Computed values

FePtNi2 in I-4m2, (100) surface, 3.6 Å film by r²SCAN -> average nearest-neighbour interatomic distance 2.445 Å, film thickness (nucleus to nucleus) 1.984 Å, minimum nearest-neighbour distance 2.423 Å